Computed values

compound & symmetry & system & method & remark & result & measured \\
\hline
MnSe & Pnma, #62 & - & PBE & - & mass density 7.67 g/cc; cohesive energy 3.34 eV/atom & MnSe (Fm-3m): cohesive energy 680 kJ/mol (heats of formation); MnSe (α, NaCl type, Fm-3m): density 5.456 g/cm³ (X-ray lattice constant) \\
Ca2Cu3O6 & P2/m, #10 & - & PBEsol & - & mass density 4.42 g/cc; DOS at E_F 0.43 per eV per atom & - \\
(C2H3N3)2(I2) & P-1, #2 & - & r2SCAN+D4 & - & mass density 2.55 g/cc; energy above the convex hull of competing phases 291 meV/atom & - \\
KTaF6 & P42/mcm, #132 & - & HSE06 & - & computed minimum direct energy gap 8.65 eV & - \\
Ba2MnPtO6 & P-6m2, #187 & - & r2SCAN+U & - & computed minimum direct energy gap 2.26 eV & - \\
NaMn2F7 & C2/c & - & r2SCAN+U & - & net spin moment 0.8 Bohr magnetons per atom & - \\
PdCl3 & P21/c, #14 & - & r2SCAN+rVV10 & - & net spin moment 0.0 Bohr magnetons per atom & - \\
LaNI & C2/m, #12 & - & r²SCAN & - & net spin moment 0.0 Bohr magnetons per atom & - \\
RaCu4SnSe4 & Amm2, #38 & - & HSE06 & - & net spin moment 0.0 Bohr magnetons per atom & - \\
P2S8 & P1 & - & r2SCAN+D4 & - & net spin moment 0.0 Bohr magnetons per atom & - \\
Sn2OS & Pmc21 & - & optB86b-vdW & - & mass density 5.21 g/cc & - \\
P & I4/mcm, #140 & - & r2SCAN+rVV10 & - & formation enthalpy 0.4 eV/atom & P (red): formation enthalpy -18.4 kJ/mol, or -0.191 eV/atom (298 K) \\
YIn & P4/mmm, #123 & ISPIN = 1 & r²SCAN & - & bulk modulus K 62 GPa & - \\
KNiS2 & I-42d, #122 & - & r²SCAN & - & mass density 2.89 g/cc; cohesive energy 3.58 eV/atom; DOS at E_F 0.096 per eV per atom & - \\
BiVO4 & C2 & - & PBE & - & formation enthalpy -1.8 eV/atom & - \\
Zr6RuRhCu & I4cm & - & PBE & - & net spin moment 0.0 Bohr magnetons per atom & - \\
Eu(OH)Cl & P3m1, #156 & - & r2SCAN+rVV10 & - & mass density 4.91 g/cc; energy above the convex hull of competing phases 35 meV/atom; cohesive energy 4.53 eV/atom & - \\
KVS2 & I-42d, #122 & - & r²SCAN & - & mass density 2.46 g/cc; cohesive energy 4.12 eV/atom; DOS at E_F 0.064 per eV per atom & - \\
Rb2TlAuS2 & C2/c, #15 & - & PBEsol & - & net spin moment 0.0 Bohr magnetons per atom & - \\
Cs2Ag2F9 & C2/m & - & r²SCAN & - & maximum local moment m_max 0.40 μ_B; magnetic polarization J 0.00 T; energy change from FM to the most stable non-FM ordering -2 meV per magnetic atom & - \\
Si3I8 & C2, #5 & - & rev-vdW-DF2 & - & net spin moment 0.0 Bohr magnetons per atom & - \\
LiEu4B3N6 & Im-3m & - & PBE & - & mass density 6.16 g/cc; energy above the convex hull of competing phases -14 meV/atom; cohesive energy 5.36 eV/atom; DOS at E_F 0.21 per eV per atom & density 5.93 g/cm³ (cubic, X-ray density) \\
GdPt4Hg & F-43m, #216 & - & r²SCAN & the magnetic order is undecided & maximum local moment m_max 7.03 μ_B; magnetic polarization J 0.74 T; spin polarization ratio at the Fermi energy (absolute value) 7 %; energy change from FM to the most stable non-FM ordering 3 meV per magnetic atom & - \\
ordered TaTe0.5Se1.5 & P3m1, #156 & - & rev-vdW-DF2 & - & mean atomic volume 23 Å³ per atom & - \\